{"formula": "Zn3Ga7", "sg": "C2/m", "xc": "DFT-r2SCAN", "mean Bader effective charge QB of Zn [e]": 0.04, "mean Bader effective charge QB of Ga [e]": -0.02}
{"formula": "BaCd(SO4)2", "sg": "C2/m", "xc": "DFT-r2SCAN", "nearest-neighbour S–O distance [Å]": 1.46, "nearest-neighbour Cd–O distance [Å]": 2.24, "nearest-neighbour Ba–O distance [Å]": 2.73}
{"formula": "SnP4O11", "sg": "P-1", "xc": "DFT-r2SCAN", "occupation n_2p per O atom": 4.8, "oxygen 2p band centre (filled states only, valence band top at zero) [eV]": -4.23}
{"formula": "C2H16N2Na4O16P4Zn", "sg": "P-1", "xc": "r2SCAN with spin–orbit coupling", "valence-band spin splitting Δv [meV]": 0.00, "spin-splitting parameter α of the valence band [eV Å]": 0.00, "conduction-band spin splitting [meV]": 0.00, "conduction-band spin-splitting coefficient α [eV Å]": 0.00}
{"formula": "Ta2W3Mo2", "sg": "R-3m", "xc": "DFT-r2SCAN", "heat of formation [eV atom⁻¹]": -0.13}
{"formula": "C3H7ClOSn", "sg": "P21/c", "xc": "r2SCAN+rVV10", "occupation n_5s per Sn atom": 1.7, "tin 5s band centre (filled states only, valence band top at zero) [eV]": -4.04, "occupation n_5p per Sn atom": 1.2, "tin 5p band centre (filled states only, valence band top at zero) [eV]": -2.56, "occupation n_1s per H atom": 0.7, "hydrogen 1s band centre (filled states only, valence band top at zero) [eV]": -4.76}
{"formula": "NaCrP2S6", "sg": "P2_1/c", "xc": "DFT-r2SCAN", "mean atomic volume [A^3/atom]": 23.0}
{"formula": "Ca2PbHfO6", "sg": "P2_1/c", "xc": "DFT-r2SCAN", "r2SCAN band gap without spin-orbit coupling [eV]": 2.94}
{"formula": "Pd7InSb2As2", "sg": "I4/mmm", "xc": "DFT-r2SCAN", "hyperbolic bandwidth [eV]": 0.00, "⟨ε2^inter⟩ (800–2500 nm)": 45}
{"formula": "Ba2Cu3AlGe4", "sg": "P-4m2", "xc": "DFT-r2SCAN", "⟨ε2^inter⟩ (800–2500 nm)": 21}
{"formula": "InAl7N8", "sg": "Cm", "xc": "DFT-r2SCAN", "compression modulus [GPa]": 199}
{"formula": "CrSnO2", "sg": "R-3m", "xc": "DFT-HSE06", "magnitude of the largest Cr magnetic moment within atomic spheres [μ_B]": 2.52}